r2SCAN meta-GGA run on Sb substituting for Si at the coincidence interface of C54 TiSi2(001) with Si-terminated 3C-SiC(111), a single solute atom per 0.59 nm², 3:7 in-plane cell ratio, misoriented by 10.7°, SiC strained 1.6%/1%, shortest axis taken as a and longest as c (remark: not checked against measurements; an idealized interface, with no sites tried inside the SiC; includes a transfer of charge that parted faces wouldn't have) finished: ΔE_seg (substitutional site in bulk TiSi2 → SiC fracture surface, < 0 if bound) = -1.79 eV
r2SCAN meta-GGA run on S substituting for Ti at the metastable form of the coincidence interface of C54 TiSi2(001) with N-terminated TiN(111), a single solute atom per 1.38 nm², 7:19 in-plane cell ratio, misoriented by 4.2°, TiN strained -3.1%/-3.6%, shortest axis taken as a and longest as c (remark: not checked against measurements; an idealized interface, with no sites tried inside the TiN; the clean interface may be only metastable; the fracture surfaces are metastable; the conductor would break within itself first) finished: E_seg^FS, substitutional solute from bulk TiSi2 to the TiSi2 fracture surface (negative = bound) = -7.70 eV
r2SCAN meta-GGA run on P replacing Si at the coherent interface between C54-TiSi2(001) and O-terminated α-quartz SiO2(0001), a single solute atom per 0.59 nm², 1:1 in-plane cell ratio, misoriented by 0.1°, SiO2 strained -2.9%/-3.4%, shortest axis taken as a and longest as c (remark: not checked against measurements; an idealized interface, with no sites tried inside the SiO2; the host has moments that may be an artifact; the conductor would break within itself first; the fracture surfaces are metastable; the bare oxygen-rich face may have a lower form) finished: E_seg^FS, substitutional solute from bulk TiSi2 to the TiSi2 fracture surface (negative = bound) = -0.66 eV
r2SCAN meta-GGA run on Si substituting for Ti at the metastable form of the coincidence interface of C54 TiSi2(001) with N-terminated wurtzite AlN(000-1), one antisite atom in 0.79 nm², cells matched 4:9 at the surfaces, in-plane twist 0.1°, AlN strains 2.5% and 1.9%, abc setting ordered shortest to longest (remark: not checked against measurements; an idealized interface, with no sites tried inside the AlN; the clean interface may be only metastable; the conductor would break within itself first; includes a transfer of charge that parted faces wouldn't have) finished: free-surface segregation energy from a substitutional site in bulk TiSi2 (negative if bound) (antisite atom on the AlN fracture surface) = -6.75 eV
r2SCAN meta-GGA run on Al substituting for Ti at the coincidence interface of C54 TiSi2(001) with Ta-terminated WC-type TaN(0001), a single solute atom per 1.38 nm², 7:19 in-plane cell ratio, misoriented by 4.2°, TaN strained -1.2%/-1.8%, shortest axis taken as a and longest as c (remark: not checked against measurements; an idealized interface, with no sites tried inside the TaN; the host has moments that may be an artifact; the conductor would break within itself first) finished: E_seg^FS, substitutional solute from bulk TiSi2 to the TiSi2 fracture surface (negative = bound) = -2.18 eV
r2SCAN meta-GGA run on Cl substituting for Ti at the coincidence interface of C54 TiSi2(001) with Ru(0001), one impurity atom per 0.79 nm², supercell of 1:3 surface unit cells, 29.9° in-plane rotation, 2% and 1.4% strain applied to ruthenium, indexed with a < b < c (remark: not checked against measurements; an idealized interface, with no sites tried inside the Ru; the conductor would break within itself first) finished: free-surface segregation energy from a substitutional site in bulk TiSi2 (negative if bound) (solute on the Ru fracture surface) = -6.50 eV